DFT results

Q: What does r2SCAN meta-GGA give for NaCaSiO3(OH) (P21)?
A: The formation energy from the elements is -2.63 eV/atom.

Task: estimate the r²SCAN+rVV10 result for ZnGa₄As₄S (R3m, No. 160).
Answer: magnetic moment per atom 0.00 μ_B/atom

Q: What does r2SCAN meta-GGA give for Cd15Be8ZrO24 (P1)?
A: The shear modulus is 41 GPa and the Young modulus is 111 GPa.

Task: estimate the r2SCAN meta-GGA result for HfSiO₄ (hafnium silicate) (I4₁/amd, No. 141).
Answer: equilibrium crystal shape (ECS) elongation 1.45, flatness of the Wulff construction 1, area fraction of the dominant facet family in the Wulff shape 54 %, weighted surface energy of the Wulff shape 1.418 J/m2, 5 nm particle formation energy -3.341 eV/atom and sphericity of the Wulff shape 0.89

Q: What does r2SCAN meta-GGA give for CaFeO2 (P-421m) (remark: without LO-TO splitting)?
A: The maximum zone-center phonon frequency (no LO-TO splitting) is 645 cm⁻¹.

Task: estimate the HSE06 hybrid DFT result for Ba₂₄Sc₂₃GaO₆₀ (Pm, No. 6).
Answer: calculated E_gap 4.19 eV

Task: estimate the r²SCAN+rVV10 result for Sc₅Co₂In₄ (Pbam, No. 55).
Answer: atomic volume 19.5 Å^3/atom

Q: What does the study of a defect (r²SCAN+rVV10, against HSE06's band edges) give for Znᵢ in Cu₂CdGeTe₂Se₂ (C2, No. 5)?
A: The defect formation energy (DFE) with EF at the center of the band gap, under defect-favoring growth conditions is 2.28 eV and the energy to form the interstitial from its elemental reservoir at a mid-gap Fermi level is 1.13 eV.

Q: What does the study of a molecule's splitting in DFT (r²SCAN, on a path from the gas that only a learned potential relaxed) give for the Sc₄O (041) surface (Cmce, No. 64) (remark: on (041))?
A: The DFT-r2SCAN reaction barrier for H₂ dissociation starting from the free molecule and clean surface is 0 eV.

Task: estimate the HSE06+D3 result for Ag2GeTe2S (Cmc21).
Answer: calculated Eg (direct) 1.09 eV, calculated Eg^SOC 0.80 eV, D_calc 6.00 g/cc and E_hull (compound itself excluded from the hull) 84 meV atom⁻¹

Q: What does r2SCAN meta-GGA give for the Zr₃Co₈Al (10-11) surface (R3m, No. 160)?
A: The E_surf is 2.27 J/m2.

Q: What does r2SCAN meta-GGA give for the (112) surface of Pt3CuZn4 (I4/mmm)?
A: The E_surf is 1.56 J/m2.

Q: What does the study of adsorption in HSE06+D4 (starting from r²SCAN's structures) give for the alpha-tungsten monoboride (112) surface (I4₁/amd, No. 141)?
A: The HSE06-D4 adsorption energy of CO is -1.86 eV.

Q: What does r2SCAN meta-GGA give for InSnO₂ (R-3m, No. 166)?
A: The atomic volume is 15.8 Å^3/atom.

In experiments on In0.25Ga0.75As (alloy, F-43m), the band gap is 1.18 eV (film, strained on GaAs, optical measurement).
Task: estimate the HSE06 hybrid DFT result for InGa3As4 (P-43m).
Answer: calculated E_gap 1.00 eV

Task: estimate the r2SCAN meta-GGA result for HfNiBi (Pmma).
Answer: average energy of a set of vacancies 1.81 eV

Q: What does r²SCANh give for NiMo₁₇N₃₆ (R3m, No. 160) (remark: the magnetic order is undecided)?
A: The maximum magnetic moment on an individual atom is 1.59 Bohr magnetons and the spontaneous magnetization is 0.09 T.

Task: estimate the r2SCAN meta-GGA result for PrRh₂P₂ (P4/nmm, No. 129).
Answer: formation energy from the elements -1.20 eV/atom

Task: estimate the r2SCAN meta-GGA result for Ca₂Pd₂Ge (Fdd2, No. 43).
Answer: shear modulus 26 GPa and Young modulus 69 GPa

Q: What does r²SCAN+D4 give for the TbB (010) surface (Cmcm, No. 63)?
A: The E_surf is 0.85 J/m2.

Task: estimate the vdW-DF3-opt2 result for ZrNbTe₄ (C2/m, No. 12).
Answer: magnetic moment per atom 0.00 μ_B/atom

Task: estimate the r2SCAN meta-GGA result for the CaCuIn₂ (010) surface (Cmcm, No. 63).
Answer: E_vac − EF 2.96 eV

Q: What does r2SCAN meta-GGA give for ordered ScSe₀.₂₅S₀.₇₅ (Cmmm, No. 65)?
A: The D_calc is 4.01 g/cc, the E_hull (compound itself excluded from the hull) is 32 meV atom⁻¹, the energy of cohesion is 5.48 eV/atom and the electronic DOS g(EF) is 0.46 per eV per atom.

Q: What does r²SCAN+rVV10 give for MgHgTe2 (R3m)?
A: The D_calc is 5.85 g/cc, the E_hull (compound itself excluded from the hull) is 11 meV atom⁻¹ and the energy of cohesion is 2.46 eV/atom.